DFT results

crystal & space group & functional & shear modulus [GPa] & Young's modulus [GPa] \\
\hline
La4Sc3AlO12 & P-1 & DFT (r2SCAN) & 90 & 230 \\